First-principles data

| Crystal | Symmetry | System | Functional | Remark | Result |
|---|---|---|---|---|---|
| Sn in place of one Ru atom in the top plane of the Ru(10-10) surface | - | - | r²SCAN+rVV10 on rescaled rev-vdW-DF2 geometries | the same calculation in rev-vdW-DF2 missed its lab check on pure metals | ΔE_sub for host + α-Sn(s) → Sn-substituted host + Ru(s) -1.95 eV; segregation energy relative to the equivalent site 4.6 Å below the surface (negative if this site is favored) -2.69 eV |
| a-SiO2 slab with 4.1 surface OH per nm² | - | reaction O-H* + Ru(EtCp)2 → O-Ru(EtCp)* + EtCpH (Ru(EtCp)2 = bis(ethylcyclopentadienyl)ruthenium) at a full inhibitor layer of HCOOH (bound by HCOOH + OH* → CHO2* + H2O; 4.1 per nm²), less one molecule per cell,, slab cell with a surface area of 1.45 nm² | optB88-vdW//r²SCAN+rVV10 | not checked against measurements; from a constrained structure, not a true saddle; one patch of a glass that a learned potential made; the slab has a lower form | ETS relative to the separated reactants 1.67 eV; energy barrier with respect to the adsorbed state 2.70 eV |
| amorphous In-Ga-Zn-O (In:Ga:Zn = 1:4:1) | - | O atom (bonded to 1 In and 3 Ga; to 1 In and 2 Ga without the defect; 3.81 Å from the defect) at interstitial H (charge -1; as a hydroxyl; nearest metals Ga at 2.4 Å, Zn at 2.5 Å, Zn at 2.5 Å, Ga at 2.8 Å and In at 3.0 Å) | HSE06 on r²SCAN geometries | such values missed their lab check; a learned potential made the glass; it may ionize in a larger cell; metals trap two of the electrons, and in HSE06 such forms are almost never as stable as charge +1 | nuclear quadrupole coupling constant C_Q of ¹⁷O 2.95 MHz |
| amorphous In-Ga-Zn-O (In:Ga:Zn = 3:1:2) | - | O atom (bonded to 4 In; 2.55 Å from the defect) at an O vacancy (charge +2; the missing O was bonded to 2 In and 1 Ga; nearest metals In at 2.2 Å, In at 2.5 Å, Ga at 3.0 Å, Ga at 3.1 Å and In at 3.3 Å) | HSE06 on r²SCAN geometries | such values missed their lab check; a learned potential made the glass; includes a lasting rearrangement of the glass | nuclear quadrupole coupling constant C_Q of ¹⁷O -3.53 MHz |
| cubic RhSi | P2_13 | Rh(i) | LAK + defect scattering theory | not checked against measurements; only the initial slope, as a whole at.% may add far less; another form has nearly the same energy | residual resistivity increase per at.% of defects, dilute limit 292 μΩ cm per at.% |
| (Zn, Ti)-codoped w-Al0.75Sc0.25N with Zn on 8.33% and Ti on 8.33% of cation sites | - | zero external stress, random alloy modelled by one Al28Sc12Ti4Zn4N48 SQS, no domain walls | r²SCAN+rVV10 | - | clamped-ion contribution to the piezoelectric constant e33 -0.62 C/m²; e33 (internal-strain contribution) 3.02 C/m²; frozen-ion elastic constant C33 367 GPa |
| the gas-phase ion-pair formation e⁻ + HOI → OH⁻ + I⁺ + e⁻ | - | - | r²SCAN-D4//ωB97X-D3(BJ) | not checked against measurements | thermochemical reaction threshold ΔE(0 K) 10.71 eV |
| Hf(MeCp)2Me(OMe) adsorbed on β-Si3N4(0001) with 6.0 NH2 and 6.0 NH per nm² | - | non-dissociative adsorption, θ = 0.67 nm⁻² | HSE06-D3//r²SCAN+rVV10 | not checked against measurements | adsorption energy E_ads (negative = exothermic) -0.89 eV |
| Hf0.5Zr0.5O2 in the non-polar Pbcn phase with Mo substituting on 12.5% of cation sites and cation vacancies on 6.25% of cation sites compensating the charge | - | fully relaxed Zr14Hf12Mo4O64 supercell, one special quasi-random structure | LDA | not checked against measurements | short lattice constant of the pseudocubic cell 4.962 Å; intermediate pseudocubic lattice parameter 5.049 Å; longest pseudocubic lattice parameter 5.309 Å |
| AlEt3 adsorbed on bare monoclinic HfO2(-111) | - | non-dissociative adsorption, θ = 0.76 nm⁻² | ωB97M-V//r²SCAN+rVV10 | not checked against measurements; counts from the monomer, though the vapour can be largely dimers | adsorption energy E_ads (negative = exothermic) -2.79 eV |
| wurtzite AlN with B on 16.7% of the cation sites | - | (0001) film at -3% biaxial strain, one quasi-random Al40B8N48 cell | r²SCAN | not checked against measurements | lattice constant a 2.931 Å; c-axis lattice constant 4.948 Å |
| HfI4 adsorbed on OH-terminated amorphous Al2O3 (7.2 OH nm⁻²) | - | non-dissociative adsorption, θ = 0.90 nm⁻² | r²SCAN+rVV10 | one small patch, and a learned potential made the glass; the surface is metastable, as it has a lower form; a bond of the surface opens | net QTAIM charge of the adsorbate -0.04 e; VL shift upon adsorption 1.71 eV |
| reduced-density amorphous InGaZnO4 (ρ = 5.53 g cm⁻³) | - | O atom (neighbours In at 2.06 Å (which has 6 O), In at 2.12 Å (5 O), In at 2.13 Å (6 O); 3.21 Å from the defect) at an O vacancy (charge +1; the missing O was bonded to 3 In and 1 Ga; nearest metals In at 1.7 Å, Ga at 2.0 Å, In at 2.5 Å, In at 2.5 Å and Zn at 3.3 Å) | LAK on r²SCAN geometries | a learned potential made the glass; this form is never the stable one in HSE06 | local s spin magnetization inside the PAW sphere 0.004 electrons; α minus β p-electron population in the atom's PAW sphere 0.047 electrons |
| Al(N(CH3)2)(C2H5)2 on the Al/Sc-terminated Al3Sc(111) surface | - | - | rev-vdW-DF2 | - | minimum Al-Al bond length between adsorbate and surface 2.74 Å; shortest adsorbate-to-substrate Al–Sc bond distance 3.03 Å; shortest adsorbate-to-substrate C–Sc bond distance 2.82 Å; shortest adsorbate-to-substrate H–Sc bond distance 2.23 Å; shortest adsorbate-to-substrate N–Al bond distance 2.05 Å; longest aluminum-carbon bond length in the adsorbate 2.02 Å |
| cubic SrCd | Pm-3m | r2SCAN lattice parameters and atomic positions | LAK | - | ballistic conductance per unit area across the (001) plane 0.491 ×10¹⁵ S/m²; ballistic conductance per unit area across the (110) plane 0.558 ×10¹⁵ S/m²; ballistic conductance per unit area across the (111) plane 0.596 ×10¹⁵ S/m² |
| the reaction Al(CH3CH(CH2)CH3)3* → Al(CH3CH(CH2)CH3)2* + CH3CH(CH2)CH3* on Al/Ni-terminated NiAl(110) precovered with 1.8 (Cp) per nm² | - | 1.64 nm² cell | harmonic transition-state theory on r²SCAN+rVV10//rev-vdW-DF2 | the same calculation in rev-vdW-DF2 missed its lab check on clean surfaces' barriers; an adsorbed state may be short-lived; the saddle has no imaginary mode on a rigid slab; getting through the layer probably has a higher barrier; may be too fast, as any rise to the separated fragments isn't counted | log10(k1/s⁻¹), forward step, T = 200 °C 5.6; log10(k1/s⁻¹), forward step, T = 300 °C 6.5; log10(k1/s⁻¹), forward step, T = 400 °C 7.2 |
| cyclo[C(CH2CH3)CH2CH2CHCH] adsorbed on Al/Co-terminated CoAl(110) | - | - | rev-vdW-DF2 | - | shortest adsorbate-to-substrate C–Co bond distance 2.02 Å; shortest adsorbate-to-substrate C–Al bond distance 2.37 Å; maximum C–C bond distance in the adsorbate 1.55 Å |
| pseudomorphic Ni on clean cubic TaN(100) | - | overlayer coverage Θ = 1 monolayer | r²SCAN+rVV10 | depends on the slab's thickness, as the crystal is unstable; includes a change of the substrate itself; a soft, vacancy-free slab, unlike the real crystal; the slab's layers can slide, which moves energies by 0.2 eV | surface work function 4.75 eV; closest film–substrate contact to N, first film layer 1.92 Å; Bader charge q per atom, first atomic layer -0.14 e; surface-layer spin moment per atom, magnitude, from Hirshfeld analysis 0.16 μB; εd − EF (top layer) -1.49 eV |
| the gas-phase dissociative electron attachment e⁻ + Pt(CO)2(CNMe) → Pt(CO)2⁻ + CNMe | - | CNMe: methyl isocyanide | B2GP-PLYP-D3(BJ)//ωB97X-D3(BJ) | not checked against measurements | thermochemical reaction threshold ΔE(0 K) 0.38 eV |
| N3≡Ga• dangling bond near the HfO2/GaN(0001) interface | - | 0.7 Å inside GaN from interface 1, HfO2/GaN on the (0001) Ga face | HSE | one site in one model; this method failed its lab check on Si and SiC | effective correlation energy U (negative for negative-U behavior), charge state 0 0.42 eV |
| reaction 1/2 [RhCl(PF3)2]2(g) + 1/4 N2H4(g) → Rh(s) + 2 PF3(g) + 1/4 N2(g) + HCl(g) | - | - | ωB97M(2) with measured sublimation enthalpies | the same calculation in ωB97M-V missed its lab check | ΔHr at 298 K 0.85 eV |
| CHCHC* decomposition to CHC* + CH* on an Ni-terminated δ-Ni2Si(100) slab with axes labelled so that b < a < c | - | - | RPBE//rev-vdW-DF2 | - | activation energy from the adsorbed reactant 2.00 eV |
| bixbyite In2O3 | Ia-3 | interstitial O, in its lowest form at each charge | DD-r²SCAN | not checked against measurements | (+/0) level relative to the valence band maximum 1.43 eV; dε(+1/0)/dP, referenced to the VBM -9 meV/GPa; d[EC − ε(+1/0)]/dP 45 meV/GPa |
| fluorite CaF2 | - | vanadium replacing Ca | G0W0@r²SCAN + r²SCAN relaxation energies | less sure for a partly filled d or f shell; an unsure finite-size correction; the carriers may be the host's own; a charge may not be stable; the host's gap may be too narrow; not converged with the cell's size; not checked against measurements | (3+/2+) level relative to the valence band maximum 2.26 eV |